Within DFT (r2SCAN), the (110) cubic Nb$_{3}$Al$_{2}$C surface [P4$_{1}$32] is found to have a work function of 4.1 eV.